{"compound": "C12H8AgN2O4", "space_group": "P21/c", "method": "r2SCAN+rVV10", "average Ag Bader charge [e]": 0.98, "average C Bader charge [e]": 0.46, "average O Bader charge [e]": -1.21, "average N Bader charge [e]": -1.30, "average H Bader charge [e]": 0.12}
{"compound": "NbTa₃S₈", "space_group": "R-3m", "method": "r2SCAN+rVV10", "average Ta Bader charge [e]": 1.98, "average Nb Bader charge [e]": 1.80, "average S Bader charge [e]": -0.97}
{"compound": "YNbAl4", "space_group": "F-43m", "method": "DFT (r2SCAN)", "average Y Bader charge [e]": 1.42, "average Nb Bader charge [e]": 0.15, "average Al Bader charge [e]": -0.39}
{"compound": "C24H22N4O6", "space_group": "P-1", "method": "r2SCAN+rVV10", "average C Bader charge [e]": 0.24, "average H Bader charge [e]": 0.22, "average O Bader charge [e]": -1.05, "average N Bader charge [e]": -1.04}
{"compound": "Sr₄AsPCl₂", "space_group": "P2/m", "method": "r2SCAN+rVV10", "average Sr Bader charge [e]": 1.46, "average As Bader charge [e]": -2.00, "average P Bader charge [e]": -2.04, "average Cl Bader charge [e]": -0.91}
{"compound": "Al₄Fe", "space_group": "C2/c", "method": "DFT (r2SCAN)", "average Fe Bader charge [e]": -5.72, "average Al Bader charge [e]": 1.43}
{"compound": "ZnCu₄Mn", "space_group": "C2/m", "method": "DFT (r2SCAN)", "average Mn Bader charge [e]": 0.63, "average Cu Bader charge [e]": -0.19, "average Zn Bader charge [e]": 0.14}
{"compound": "MgNi6Ge6", "space_group": "P6/mmm", "method": "DFT (r2SCAN)", "average Mg Bader charge [e]": 1.66, "average Ni Bader charge [e]": -0.17, "average Ge Bader charge [e]": -0.10}
{"compound": "In₇Mg₅Sr", "space_group": "Imm2", "method": "DFT (r2SCAN)", "average Sr Bader charge [e]": 1.34, "average Mg Bader charge [e]": 1.39, "average In Bader charge [e]": -1.18}
{"compound": "FePt12Sn3", "space_group": "P4/mmm", "method": "DFT (r2SCAN)", "average Fe Bader charge [e]": 1.08, "average Pt Bader charge [e]": -0.40, "average Sn Bader charge [e]": 1.24}
{"compound": "BaTh2ZnP4", "space_group": "Cmcm", "method": "r2SCAN+rVV10", "average Ba Bader charge [e]": 1.41, "average Th Bader charge [e]": 2.09, "average Zn Bader charge [e]": 0.52, "average P Bader charge [e]": -1.53}
{"compound": "K₂SnS₂O₈", "space_group": "R-3m", "method": "DFT (r2SCAN)", "average K Bader charge [e]": 0.89, "average Sn Bader charge [e]": 1.61, "average S Bader charge [e]": 4.05, "average O Bader charge [e]": -1.44}
{"compound": "Zn₅RuLa₆", "space_group": "Immm", "method": "DFT (r2SCAN)", "average La Bader charge [e]": 1.15, "average Ru Bader charge [e]": -1.82, "average Zn Bader charge [e]": -1.02}
{"compound": "AlBa₅At₅", "space_group": "C2/m", "method": "r2SCAN+rVV10", "average Ba Bader charge [e]": 1.26, "average Al Bader charge [e]": -2.17, "average At Bader charge [e]": -0.82}
{"compound": "PaCs₂I₆", "space_group": "Fm-3m", "method": "r2SCAN+rVV10", "average Cs Bader charge [e]": 0.85, "average Pa Bader charge [e]": 2.09, "average I Bader charge [e]": -0.63}
{"compound": "SrNi6Ge4", "space_group": "P-6m2", "method": "DFT (r2SCAN)", "average Sr Bader charge [e]": 1.30, "average Ni Bader charge [e]": -0.13, "average Ge Bader charge [e]": -0.13}
{"compound": "AlPO4-31", "space_group": "R-3", "method": "DFT (r2SCAN)", "average Al Bader charge [e]": 2.61, "average P Bader charge [e]": 3.95, "average O Bader charge [e]": -1.64}
{"compound": "PuCo₂CsBr₈", "space_group": "R-3", "method": "r2SCAN+U", "average Cs Bader charge [e]": 0.89, "average Co Bader charge [e]": 1.09, "average Pu Bader charge [e]": 2.00, "average Br Bader charge [e]": -0.63}
{"compound": "Zn₆CuPt₂", "space_group": "C2/m", "method": "DFT (r2SCAN)", "average Pt Bader charge [e]": -1.07, "average Cu Bader charge [e]": 0.13, "average Zn Bader charge [e]": 0.33}
{"compound": "InGdBa₃S₆", "space_group": "R-3c", "method": "r2SCAN+rVV10", "average Ba Bader charge [e]": 1.49, "average Gd Bader charge [e]": 1.90, "average In Bader charge [e]": 1.39, "average S Bader charge [e]": -1.30}
{"compound": "Pd₁₂Ca₂P₇", "space_group": "P-3", "method": "DFT (r2SCAN)", "average Ca Bader charge [e]": 1.43, "average Pd Bader charge [e]": -0.09, "average P Bader charge [e]": -0.25}
{"compound": "Sc₄AsSe₂", "space_group": "Cmcm", "method": "DFT (r2SCAN)", "average Sc Bader charge [e]": 1.37, "average As Bader charge [e]": -2.07, "average Se Bader charge [e]": -1.71}
{"compound": "AlCu₂BiS₄", "space_group": "I-42m", "method": "DFT (r2SCAN)", "average Bi Bader charge [e]": 1.30, "average Cu Bader charge [e]": 0.53, "average Al Bader charge [e]": 2.33, "average S Bader charge [e]": -1.17}
{"compound": "AlCrV₄", "space_group": "C2/m", "method": "DFT (r2SCAN)", "average V Bader charge [e]": 0.16, "average Cr Bader charge [e]": -0.58, "average Al Bader charge [e]": -0.04}
{"compound": "ZnNi₁₄Fe", "space_group": "Amm2", "method": "DFT (r2SCAN)", "average Fe Bader charge [e]": 0.45, "average Ni Bader charge [e]": -0.05, "average Zn Bader charge [e]": 0.23}
{"compound": "SrIr2Ga2", "space_group": "P4/nmm", "method": "DFT (r2SCAN)", "average Sr Bader charge [e]": 1.42, "average Ir Bader charge [e]": -1.19, "average Ga Bader charge [e]": 0.48}
{"compound": "Sn₂Au₃Rb₂", "space_group": "P2₁/c", "method": "DFT (r2SCAN)", "average Rb Bader charge [e]": 0.79, "average Au Bader charge [e]": -0.81, "average Sn Bader charge [e]": 0.43}
{"compound": "K4NaCuO2S", "space_group": "P4/mmm", "method": "r2SCAN+rVV10", "average K Bader charge [e]": 0.77, "average Na Bader charge [e]": 0.86, "average Cu Bader charge [e]": 0.31, "average O Bader charge [e]": -1.35, "average S Bader charge [e]": -1.56}
{"compound": "Rh₄Mg₈Sr", "space_group": "I4/mmm", "method": "DFT (r2SCAN)", "average Sr Bader charge [e]": 1.24, "average Mg Bader charge [e]": 1.36, "average Rh Bader charge [e]": -3.04}
{"compound": "Al₄Ni₅Mn", "space_group": "P4/mmm", "method": "DFT (r2SCAN)", "average Mn Bader charge [e]": 0.61, "average Ni Bader charge [e]": -1.61, "average Al Bader charge [e]": 1.87}
{"compound": "In₅MgLa", "space_group": "P4/mmm", "method": "DFT (r2SCAN)", "average La Bader charge [e]": 1.26, "average Mg Bader charge [e]": 1.50, "average In Bader charge [e]": -0.55}
{"compound": "AlOsCoTi", "space_group": "F-43m", "method": "DFT (r2SCAN)", "average Ti Bader charge [e]": 1.48, "average Co Bader charge [e]": -0.82, "average Os Bader charge [e]": -2.69, "average Al Bader charge [e]": 2.03}